First-principles data

According to PBEsol at r²SCAN's lattice, the nitrogen-nitrogen pair (NO–NO) in wurtzite zinc monoxide [P6_3mc] (Cs geometry, charge q = -1) has a mean bond length d_N–Zn over 4 bonds of the defect N that forms the shortest single N–Zn contact of 1.930 angstrom and a mean N–Zn distance over 4 neighbors of the defect N with the longer nearest-Zn distance of 1.926 angstrom.